{"formula": "Cr2AsO6", "sg": "P312, #149", "xc": "DFT-r2SCAN", "remark": "the magnetic order is undecided", "total magnetic moment per atom [Bohr magnetons per atom]": 0.56}
{"formula": "Zn2P2Se6", "sg": "P-1, #2", "xc": "r2SCAN+rVV10", "density [g/cc]": 4.59, "decomposition energy (negative if stable) [meV atom⁻¹]": 12, "cohesive energy [eV/atom]": 3.04}